2H-MoSe₂ (space group P63/mmc) with Ta replacing 2% of the Mo atoms (3.2×10²⁰ cm⁻³) (bulk layered crystal, periodic array of neutral dopants, at the undoped r2SCAN+rVV10 lattice, no spin-orbit coupling) was studied in LAK on r2SCAN+rVV10 geometries (remark: not checked against measurements), where its hole–dopant scattering potential (rms matrix element × cell volume) for states 0.44 Å⁻¹ apart and 0.25 eV from the band edge equals 120 eV Å³.
Within TASK on r2SCAN geometries, F-43m InAs with [C_As] = 1.1×10²¹ cm⁻³ (6.25% of As sites) (periodic array of neutral dopants, at the undoped r2SCAN+rVV10 lattice, no spin-orbit coupling) (remark: not checked against measurements) is found to have a hole–dopant scattering potential (rms matrix element × cell volume) for states 0.73 Å⁻¹ apart and 0.26 eV from the band edge of 18 eV Å³.
Within HSE06 on r2SCAN geometries, Fd-3m Si with [In_Si] = 1.5×10²¹ cm⁻³ (3.12% of lattice sites) (periodic array of neutral dopants, at the undoped r2SCAN lattice, no spin-orbit coupling) (remark: not checked against measurements) is found to have a hole–dopant scattering potential (rms matrix element × cell volume) for states 0.82 Å⁻¹ apart and 0.32 eV from the band edge of 160 eV Å³.
Si3Ge (P-4m2) with In on 2.08% of the Ge sites (2.5×10²⁰ cm⁻³) (ordered alloy, periodic array of neutral dopants, at the undoped r2SCAN lattice, no spin-orbit coupling) was studied in TASK on r2SCAN geometries (remark: not checked against measurements), where its hole–dopant scattering potential (rms matrix element × cell volume) for states 0.40 Å⁻¹ apart and 0.08 eV from the band edge equals 370 eV Å³.
heavily magnesium-doped GaN (P63mc, 2.78% of the gallium replaced, 1.2×10²¹ dopant atoms/cm³) (periodic array of neutral dopants, at the undoped r2SCAN lattice, no spin-orbit coupling) was studied in r2SCAN (remark: not checked against measurements), where its hole–dopant scattering potential (rms matrix element × cell volume) for states 0.61 Å⁻¹ apart and 0.17 eV from the band edge equals 27 eV Å³.
Within r2SCAN, F-43m GaAs with [Cd_Ga] = 1.4×10²¹ cm⁻³ (6.25% of Ga sites) (periodic array of neutral dopants, at the undoped r2SCAN lattice, no spin-orbit coupling) (remark: not checked against measurements) is found to have a hole–dopant scattering potential (rms matrix element × cell volume) for states 0.78 Å⁻¹ apart and 0.29 eV from the band edge of 93 eV Å³.
SiGe:Al (F-43m, N_Al = 2.2×10²⁰ cm⁻³, 0.926% of Si sites) (ordered alloy, periodic array of neutral dopants, at the undoped r2SCAN lattice, no spin-orbit coupling) was studied in r2SCAN (remark: not checked against measurements), where its hole–dopant scattering potential (rms matrix element × cell volume) for states 0.38 Å⁻¹ apart and 0.14 eV from the band edge equals 87 eV Å³.
3C-SiC (F-43m) with Ga on 0.926% of the C sites (4.5×10²⁰ cm⁻³) (periodic array of neutral dopants, at the undoped r2SCAN lattice, no spin-orbit coupling) was studied in LAK on r2SCAN geometries (remark: not checked against measurements), where its hole–dopant scattering potential (rms matrix element × cell volume) for states 0.48 Å⁻¹ apart and 0.05 eV from the band edge equals 89 eV Å³.
SiGe (F-43m) with B on 3.12% of the Ge sites (7.3×10²⁰ cm⁻³) (ordered alloy, periodic array of neutral dopants, at the undoped r2SCAN lattice, no spin-orbit coupling) was studied in TASK on r2SCAN geometries (remark: not checked against measurements), where its hole–dopant scattering potential (rms matrix element × cell volume) for states 0.57 Å⁻¹ apart and 0.34 eV from the band edge equals 44 eV Å³.
Within LAK on r2SCAN geometries, Si (Fd-3m) with Ga on 1.85% of the Si sites (9.2×10²⁰ cm⁻³) (periodic array of neutral dopants, at the undoped r2SCAN lattice, no spin-orbit coupling) (remark: not checked against measurements) is found to have a hole–dopant scattering potential (rms matrix element × cell volume) for states 0.67 Å⁻¹ apart and 0.38 eV from the band edge of 44 eV Å³.
F-43m SiGe with [Tl_Ge] = 1.5×10²¹ cm⁻³ (6.25% of Ge sites) (ordered alloy, periodic array of neutral dopants, at the undoped r2SCAN lattice, no spin-orbit coupling) was studied in HSE06 on r2SCAN geometries (remark: not checked against measurements), where its hole–dopant scattering potential (rms matrix element × cell volume) for states 0.80 Å⁻¹ apart and 0.36 eV from the band edge equals 160 eV Å³.
Within TASK on r2SCAN geometries, GaAs (F-43m) with Zn on 3.7% of the Ga sites (8.1×10²⁰ cm⁻³) (periodic array of neutral dopants, at the undoped r2SCAN lattice, no spin-orbit coupling) (remark: not checked against measurements) is found to have a hole–dopant scattering potential (rms matrix element × cell volume) for states 0.64 Å⁻¹ apart and 0.34 eV from the band edge of 34 eV Å³.
F-43m InP with [Ge_P] = 1.2×10²¹ cm⁻³ (6.25% of P sites) (periodic array of neutral dopants, at the undoped r2SCAN+rVV10 lattice, no spin-orbit coupling) was studied in TASK on r2SCAN geometries (remark: not checked against measurements), where its hole–dopant scattering potential (rms matrix element × cell volume) for states 0.76 Å⁻¹ apart and 0.25 eV from the band edge equals 170 eV Å³.
Within TASK on r2SCAN geometries, InAs (F-43m) with Si on 6.25% of the As sites (1.1×10²¹ cm⁻³) (periodic array of neutral dopants, at the undoped r2SCAN+rVV10 lattice, no spin-orbit coupling) (remark: not checked against measurements) is found to have a hole–dopant scattering potential (rms matrix element × cell volume) for states 0.73 Å⁻¹ apart and 0.26 eV from the band edge of 110 eV Å³.
Within r2SCAN, 3C-SiC (F-43m) with Al on 1.56% of the Si sites (7.6×10²⁰ cm⁻³) (periodic array of neutral dopants, at the undoped r2SCAN lattice, no spin-orbit coupling) (remark: not checked against measurements) is found to have a hole–dopant scattering potential (rms matrix element × cell volume) for states 0.62 Å⁻¹ apart and 0.14 eV from the band edge of 20 eV Å³.
the 4H polytype of SiC (P6₃mc) with indium substituted for 2.78% of its carbon atoms (1.3×10²¹ dopants per cm³) (periodic array of neutral dopants, site beside 4 Si (hexagonal), at the undoped r2SCAN lattice, site symmetry 3m, no spin-orbit coupling) was studied in TASK on r2SCAN geometries (remark: not checked against measurements; another form is close in energy, and other methods may prefer it), where its hole–dopant scattering potential (rms matrix element × cell volume) for states 0.79 Å⁻¹ apart and 0.27 eV from the band edge equals 86 eV Å³.
2H-WSe2 (P63/mmc) with As on 1.56% of the Se sites (5.0×10²⁰ cm⁻³) (bulk layered crystal, periodic array of neutral dopants, at the undoped r2SCAN+rVV10 lattice, no spin-orbit coupling) was studied in TASK on r2SCAN+rVV10 geometries (remark: not checked against measurements), where its hole–dopant scattering potential (rms matrix element × cell volume) for states 0.95 Å⁻¹ apart and 0.27 eV from the band edge equals 9 eV Å³.
Within r2SCAN on r2SCAN+rVV10 geometries, 2H-WS2 (P63/mmc) with P on 1.56% of the S sites (5.7×10²⁰ cm⁻³) (bulk layered crystal, periodic array of neutral dopants, at the undoped r2SCAN+rVV10 lattice, no spin-orbit coupling) (remark: not checked against measurements) is found to have a hole–dopant scattering potential (rms matrix element × cell volume) for states 0.57 Å⁻¹ apart and 0.52 eV from the band edge of 110 eV Å³.
heavily doped Ge (Fd-3m) with Al substituting for 1.56% of the host atoms (6.8×10²⁰ cm⁻³) (periodic array of neutral dopants, at the undoped r2SCAN lattice, no spin-orbit coupling, conduction band edge taken at L) was studied in TASK on r2SCAN geometries (remark: not checked against measurements), where its hole–dopant scattering potential (rms matrix element × cell volume) for states 0.55 Å⁻¹ apart and 0.38 eV from the band edge equals 49 eV Å³.
Within HSE06 on r2SCAN geometries, InAs (F-43m) with Cd on 3.12% of the In sites (5.6×10²⁰ cm⁻³) (periodic array of neutral dopants, at the undoped r2SCAN+rVV10 lattice, no spin-orbit coupling) (remark: not checked against measurements) is found to have a hole–dopant scattering potential (rms matrix element × cell volume) for states 0.52 Å⁻¹ apart and 0.24 eV from the band edge of 50 eV Å³.
InAs:C (F-43m, N_C = 5.6×10²⁰ cm⁻³, 3.12% of As sites) (periodic array of neutral dopants, at the undoped r2SCAN+rVV10 lattice, no spin-orbit coupling) was studied in LAK on r2SCAN geometries (remark: not checked against measurements), where its hole–dopant scattering potential (rms matrix element × cell volume) for states 0.52 Å⁻¹ apart and 0.24 eV from the band edge equals 44 eV Å³.
Within HSE06 on r2SCAN geometries, SiGe:Al (F-43m, N_Al = 8.7×10²⁰ cm⁻³, 3.7% of Si sites) (ordered alloy, periodic array of neutral dopants, at the undoped r2SCAN lattice, no spin-orbit coupling) (remark: not checked against measurements) is found to have a hole–dopant scattering potential (rms matrix element × cell volume) for states 0.65 Å⁻¹ apart and 0.43 eV from the band edge of 47 eV Å³.
Within HSE06 on r2SCAN+rVV10 geometries, 2H-WS2 (P63/mmc) with Nb on 12.5% of the W sites (2.3×10²¹ cm⁻³) (bulk layered crystal, periodic array of neutral dopants, at the undoped r2SCAN+rVV10 lattice, no spin-orbit coupling) (remark: not checked against measurements) is found to have a hole–dopant scattering potential (rms matrix element × cell volume) for states 1.14 Å⁻¹ apart and 0.96 eV from the band edge of 81 eV Å³.
Within r2SCAN on r2SCAN+rVV10 geometries, 2H-MoS2 (P63/mmc) with Nb on 4.17% of the Mo sites (7.7×10²⁰ cm⁻³) (bulk layered crystal, periodic array of neutral dopants, at the undoped r2SCAN+rVV10 lattice, no spin-orbit coupling) (remark: not checked against measurements) is found to have a hole–dopant scattering potential (rms matrix element × cell volume) for states 0.66 Å⁻¹ apart and 0.62 eV from the band edge of 81 eV Å³.
2H-WS2 (P63/mmc) with P on 2.08% of the S sites (7.7×10²⁰ cm⁻³) (bulk layered crystal, periodic array of neutral dopants, at the undoped r2SCAN+rVV10 lattice, no spin-orbit coupling) was studied in LAK on r2SCAN+rVV10 geometries (remark: not checked against measurements), where its hole–dopant scattering potential (rms matrix element × cell volume) for states 0.66 Å⁻¹ apart and 0.67 eV from the band edge equals 95 eV Å³.
Within TASK on r2SCAN geometries, SiGe:Ga (F-43m, N_Ga = 2.2×10²⁰ cm⁻³, 0.926% of Si sites) (ordered alloy, periodic array of neutral dopants, at the undoped r2SCAN lattice, no spin-orbit coupling) (remark: not checked against measurements) is found to have a hole–dopant scattering potential (rms matrix element × cell volume) for states 0.38 Å⁻¹ apart and 0.14 eV from the band edge of 100 eV Å³.
SiGe:Al (F-43m, N_Al = 2.2×10²⁰ cm⁻³, 0.926% of Ge sites) (ordered alloy, periodic array of neutral dopants, at the undoped r2SCAN lattice, no spin-orbit coupling) was studied in TASK on r2SCAN geometries (remark: not checked against measurements), where its hole–dopant scattering potential (rms matrix element × cell volume) for states 0.38 Å⁻¹ apart and 0.14 eV from the band edge equals 95 eV Å³.
Within r2SCAN, Si3Ge (P-4m2) with Al on 1.56% of the Ge sites (1.9×10²⁰ cm⁻³) (ordered alloy, periodic array of neutral dopants, at the undoped r2SCAN lattice, no spin-orbit coupling) (remark: not checked against measurements) is found to have a hole–dopant scattering potential (rms matrix element × cell volume) for states 0.40 Å⁻¹ apart and 0.08 eV from the band edge of 200 eV Å³.
Within r2SCAN, InAs:Mg (F-43m, N_Mg = 2.8×10²⁰ cm⁻³, 1.56% of In sites) (periodic array of neutral dopants, at the undoped r2SCAN+rVV10 lattice, no spin-orbit coupling) (remark: not checked against measurements) is found to have a hole–dopant scattering potential (rms matrix element × cell volume) for states 0.45 Å⁻¹ apart and 0.17 eV from the band edge of 21 eV Å³.
2H-MoS₂ (P63/mmc) doped on the Mo site to V/(V + Mo) = 12.5% (2.3×10²¹ cm⁻³) (bulk layered crystal, periodic array of neutral dopants, at the undoped r2SCAN+rVV10 lattice, no spin-orbit coupling) was studied in LAK on r2SCAN+rVV10 geometries (remark: not checked against measurements), where its hole–dopant scattering potential (rms matrix element × cell volume) for states 1.14 Å⁻¹ apart and 0.90 eV from the band edge equals 63 eV Å³.
InP:C (F-43m, N_C = 6.1×10²⁰ cm⁻³, 3.12% of P sites) (periodic array of neutral dopants, at the undoped r2SCAN+rVV10 lattice, no spin-orbit coupling) was studied in HSE06 on r2SCAN geometries (remark: not checked against measurements), where its hole–dopant scattering potential (rms matrix element × cell volume) for states 0.53 Å⁻¹ apart and 0.23 eV from the band edge equals 31 eV Å³.
2H-MoSe₂ (space group P63/mmc) with Nb replacing 2% of the Mo atoms (3.2×10²⁰ cm⁻³) (bulk layered crystal, periodic array of neutral dopants, at the undoped r2SCAN+rVV10 lattice, no spin-orbit coupling) was studied in TASK on r2SCAN+rVV10 geometries (remark: not checked against measurements), where its hole–dopant scattering potential (rms matrix element × cell volume) for states 0.44 Å⁻¹ apart and 0.25 eV from the band edge equals 120 eV Å³.